First-principles data

formula & symmetry & theory & formation enthalpy [eV/atom] \\
\hline
LaInO & P4/nmm & HSE06 & -2.18 \\
CaPd$_2$Zn$_2$ & I4/mmm & PBEsol & -0.50 \\
InGaAlBAs$_2$N$_2$ & P1 & PET-MAD-S 1.6 (machine-learned potential) & -0.31 \\
In$_3$As$_2$ & P$\bar{3}$m1 & RPA@r2SCAN & -0.04 \\
Ru$_3$TiAl$_2$ & P$\bar{3}$m1 & AM05 & -0.70 \\
Y$_2$SiSe & P4/mmm & PBEsol & -1.38 \\
Ga$_2$AlSb$_3$ & P31m & r2SCAN & -0.23 \\
Ti$_2$Ge & I4/mmm & PBEsol & -0.55 \\